Formula; Space group; Case; Functional; Remark; Result
Zr3S2Se4; P-3m1; +2% biaxial strain in the (0001) plane; rVV10; -; calculated E_gap 0.46 eV
orthorhombic In4GaBSb6; C222, #21; -; PET-OMat-S (machine-learned potential); -; "shear modulus (VRH average) 21.63 GPa; Young's modulus (Voigt–Reuss–Hill average) 55.55 GPa; νH 0.284; Vickers hardness (empirical model) 3.267 GPa; speed of sound (longitudinal, polycrystalline) 3.606 km/s; polycrystalline transverse sound velocity 1.981 km/s"
rhombohedral TaW2B6; R-3m, #166; uniaxially strained by -1.5% along [11-20]; r2SCAN+SOC; -; average volume per atom 8.8 Å^3/atom
monoclinic MgHg3SSe2Te; Cm, #8; +1.2% (100) biaxial strain; PBEsol0; -; calculated E_gap 1.20 eV
AlB2-type tungsten diboride; -; -; OFR2; -; density of electronic states g(E) within roughly 0.4 eV on either side of the Fermi level 0.437 states/eV per atom
orthorhombic MnAlF5; Immm, #71; +0.8% (100) biaxial strain; HSE06; -; net magnetization 0.71 μB/atom
triclinic CaAl2SeTe3; P1, #1; -; HISS+SOC; -; directional harmonic mean hole mass ⟨1/mh*⟩⁻¹ 0.907 m0
SnZn3Se2Te2; Amm2; -; r²SCAN; -; average volume per atom 27.5 Å^3/atom
cubic ZnPb3Te4; P-43m, #215; -; r²SCAN; -; enthalpy of formation -0.29 eV atom⁻¹
orthorhombic Ti2Rh4SiGe; Cmmm, #65; -; PBEsol; doubtful: it relaxed to a cell whose proportions differ from the given one's by over 8%; "density of electronic states g(E) within roughly 0.4 eV on either side of the Fermi level 0.532 states/eV per atom; shear modulus (VRH average) 74.44 GPa; Young's modulus (Voigt–Reuss–Hill average) 201.9 GPa; maximum phonon frequency at Γ (simulation cell) 358.9 cm^-1; ΔE_mix vs. I4/mmm TiRh2Si and I4/mmm TiRh2Ge 1.549 meV per atom; νH 0.356"
CdBeSSe; Pmn21; +2.4% biaxial strain in the (001) plane; PBEsol; -; "total energy per atom referenced to zero strain 9.562 meV per atom; mean biaxial stress (tension positive) 3.047 GPa"
orthorhombic CaYC4; Cmmm, #65; uniaxially strained by +1% along [001]; PBEsol; without LO-TO splitting; maximum zone-center phonon frequency (no LO-TO splitting) 1773 cm^-1